Within LAK on r²SCAN geometries, a Ga atom (bonded to 4 O; 3.65 Å from the defect) at an O vacancy holding two H (charge +2; as one H on metal and a hydroxyl; the missing O was bonded to 3 Ga; nearest metals Ga at 1.9 Å, Ga at 2.2 Å, Ga at 2.3 Å, In at 3.5 Å and Ga at 3.7 Å) in a-InGaO (In:Ga = 1:5) (remark: such values missed their lab check; a learned potential made the glass) is found to have a ⁷¹Ga QCC (C_Q) of 24.9 MHz.
SiMe3(NMe2) adsorbed on bare diamond(100), with symmetric dimers (2×1) (coverage 0.99 per nm², reacted: split into SiC4H12N (on C) and CH3 (on C), 1 Si-C bond opened) was studied in r²SCAN+rVV10 (remark: this method missed its lab check; other products may be lower), where its E_ads for reactive adsorption from the gas phase (negative if exothermic) equals -3.63 eV.
O on N's site with added H near the interface of pseudomorphic Al0.25Ga0.75N on GaN(0001) (3.4 Å into the Al0.25Ga0.75N from interface 1, the Ga face, (0001), of GaN against Al0.25Ga0.75N) was studied in HSE06 hybrid DFT (remark: one site in one model; shallow levels aren't counted; its depth differs with its charge), where its most stable defect charge state with the Fermi energy at the valence-band maximum of GaN equals 2 e and its stable charge state at the CBM of GaN equals 0.00 e.
Within DD-r²SCAN, Ni_i in baddeleyite-type HfO2 (total spin moment of 0 μB in the 0 charge state and 1 μB in the -1 charge state) (remark: a lower electronic state was found; one charge is never the lowest (negative U); from an extrapolated curve; such values missed their lab check) is found to have a reorganisation energy λ for q = -1, starting at the q = 0 equilibrium geometry of 0.98 eV and a Huang–Rhys factor S for relaxation in charge state -1 from the geometry of charge state 0 of 25.
A free-standing 0.71 nm thick (111) film of Ag in Fm-3m (3 atomic layers, with 6.9 N atoms/nm² adsorbed in an ordered layer on the top face) was studied in r2SCAN meta-GGA (remark: magnetic here, unlike the bulk, perhaps spuriously; the adsorbed layer is unstable against desorbing as molecules), where its separation of atomic planes 1 and 2 from the top after relaxation equals 2.363 Å and its separation of atomic planes 2 and 3 from the top after relaxation equals 2.333 Å.
Interstitial P in alpha-Al2O3 in R-3c (charge -1, no free-carrier scattering, averaged over directions) was studied in PBEsol (partly with r²SCAN force constants) + T-matrix and Boltzmann transport (remark: the same calculation in r2SCAN missed its lab check on dopants that give free carriers; the defect's scattering is probably a little low), where its kL (300 K, defect conc. 1e17 cm⁻³) equals 36.4 W m⁻¹ K⁻¹, its κph (T = 300 K, n_def = 1 × 10¹⁸ cm⁻³) equals 36.2 W m⁻¹ K⁻¹, its κph (T = 300 K, n_def = 1 × 10¹⁹ cm⁻³) equals 33.8 W m⁻¹ K⁻¹, its κL at 300 K with 1 × 10²⁰ defects/cm³ equals 23.2 W m⁻¹ K⁻¹ and its kL (300 K, defect conc. 1e21 cm⁻³) equals 10.4 W m⁻¹ K⁻¹.
Within r²SCAN ΔSCF on r²SCAN+rVV10 geometries, an Ir atom (bonded to 9 C) of intact adsorbed (1,5-cyclooctadiene)(ethylcyclopentadienyl)iridium on Ir(111)-(2×2) with 0.25 ML of O in fcc sites (areal coverage of 0.98 per square nanometer) (remark: its lab check passed, but had no case like this; less sure for a transition metal in a compound) is found to have a BE(Ir 4f7/2) relative to the Fermi edge with single-line experimental calibration of 61.59 eV, an Ir 4f7/2 BE shift from the substrate signal of 0.78 eV, an initial-state component of the Ir 4f7/2 binding energy shift with respect to the substrate line of -0.69 eV and an Ir 4f7/2 final-state shift vs. the substrate line of 1.47 eV.
Ru_Sc in cubic ScAl in Pm-3m was studied in RPBE on r²SCAN geometries (remark: not checked against measurements; may not be converged with the cell's size), where its dissolution energy of Ru with elemental bulk Ru and Sc as reference states equals 0.36 eV.
N_O in zircon-type HfSiO4 (net magnetization 2 μB (q = +3), 1 μB (q = +2), metastable geometry for q = +2) was studied in HISS (remark: one charge is never the lowest (negative U); the same atoms are lower as another defect; the spin is unsure; such values missed their lab check), where its 0 K emission peak width (FWHM) for capture of a CBM electron by the +3 charge state equals 0.64 eV.
One impact of a neutral 25 eV Kr atom on adsorbate-free buckled-dimer Si(100)-p(2×2) surface (normal incidence, impact line 1.79 Å from a top Si atom and 0.84 Å from another Si atom 1.4 Å below the top, slab at 0 K) was studied in r²SCAN molecular dynamics (remark: one trajectory, not a mean), where its Kr projectile depth at deepest penetration (from the topmost host atom, positive downward) equals 1.96 Å, its distance of closest approach between the projectile and any Si atom equals 2.00 Å and its highest single-atom silicon recoil energy in the target equals 2.81 eV.
Within HSE06 hybrid DFT, an O vacancy near the interface of HfO2 on In-terminated InP(001) (2.1 Å into the amorphous HfO2 from interface 1, the upper cation-terminated (001) face of InP against HfO2, at a site bonded to 3 Hf) (remark: one site in one model) is found to have a total spin magnetisation in charge state +2 of 0.00 μ_B and a shortest distance between Hf atoms on opposite sides of the vacancy, charge state +2 of 3.58 Å.
Within r2SCAN meta-GGA, Ru_Zn in orthorhombic ordered Mg0.5Zn0.5O in Pmc2_1 (ordered alloy) (remark: the spin is unsure) is found to have a number of unpaired electrons (q = +3) of 1, a number of unpaired electrons (q = +2) of 0.0, a number of unpaired electrons (q = 0) of 4, a μ_Ru in the PAW sphere at defect charge state q = +3 of 0.70 μ_B and a μ_Ru in the PAW sphere at defect charge state q = 0 of 3.15 μ_B.